First-principles data

Si hopping along Si²⁺-O-Si⁴⁺ at a Si(001)/SiO2 interface, model A (across 19: Si-O-Si 144°) was studied in HSE06 (CP2K, on relaxed structures, arrangements: 5, auxiliary basis: admm-tz2p, force limit: 0.025), where its defect formation energy E_form, taking the atom in crystalline silicon as the reference equals 4.37 eV.